{"formula": "GdAg8CuHg14B8Se32", "sg": "P-4", "xc": "r2SCAN+rVV10", "E_f [eV per atom]": -0.22}